Calculated properties

Q: What does r²SCAN give for Fe2 Ir1 Ni1 in No. 139?
A: The charge-current spin polarization Pj (majority spin positive) is 0.0 %, the ωp,min over all directions is 3.42 eV, the ħω_p (largest principal component) is 5.58 eV, the resistivity–mean free path product is 10.7 10⁻¹⁶ Ω m², the product of bulk resistivity and mean free path along the most favourable axis is 6.3 10⁻¹⁶ Ω m² and the ρ0λ along the worst transport axis is 16.4 10⁻¹⁶ Ω m².

Task: estimate the r²SCAN result for LaAgSb2 in P4/nmm.
Answer: mean atomic volume 27 Å³/atom